Simulation summary

* clean RuO2(110) surface, ordered monolayer of the thiol C6H6S (R-SH → RS* + H*, R = phenyl, H* on a surface anion), 5.1 molecules/nm², 2 per cell: BEEF-vdW on rev-vdW-DF2 geometries (remark: not checked against measurements; r2SCAN+rVV10's magnetism here may be an artefact; without spin, though the layer may be magnetic) reaction energy per molecule (from the uncoated surface and the gas, negative if favourable) -1.27 eV
* otherwise hydrogen-terminated Si(110) surface, band of the rock of SiH2 bonded to C and Ge (mixed with the rock of CH3 bonded to Si; one mode per cell) at the reacting site after the step SiH3CH3(g) → SiH2CH3* + H* (at two bonded surface atoms (bare Ge and bare Ge)), cell covering 1.3 square nanometres: DFT (PBEsol) (remark: the product may have lower forms) harmonic wavenumber 426 cm-1
* monoclinic HfO2(010) between platinum(111) electrodes, Pt atom (bonded to 1 C at 1.98 Å, 6 Pt at 2.70 to 3.08 Å and 1 Hf at 3.06 Å; bonded to the added C; 0.3 Å outside the electrode's outer plane) at C on O's site (1.3 Å outside the electrode's outer plane) in a stack: PBEsol ΔSCF on r2SCAN geometries (remark: atoms' shifts narrowly missed their lab check; one small model of the interface; atoms move off their sites) core-level Pt 4f binding-energy shift (relative to the mean line inside the electrode without the defect) 0.55 eV, initial-state part of the Pt 4f shift (relative to the mean line inside the electrode without the defect) 0.16 eV, final-state (screening) part of the Pt 4f shift (relative to the mean line inside the electrode without the defect) 0.39 eV
* bare GaN(10-10), reaction MeOH → OMe* + H* (dissociative adsorption), 0.99 nm² cell: rev-vdW-DF2//r2SCAN+rVV10 (remark: not checked against measurements) adsorption energy before reaction (negative if bound) -1.05 eV, reaction energy (from the separated reactants to the product) -1.94 eV, reaction energy (from the separated reactants to the product, at the best site found) -2.19 eV